Al2TeSe, ultrathin sheet by DFT-LDA (remark: doubtful) -> electron affinity 3.90 eV